Compound & Symmetry & Theory & Density [g/cm³] & Energy above competing phases [meV/atom] & Cohesive energy [eV/atom] & States at Fermi level [per eV per atom] \\
\hline
Co$_5$Lu & P6/mmm, no. 191 & r²SCAN & 9.71 & 28 & 4.73 & 1.29 \\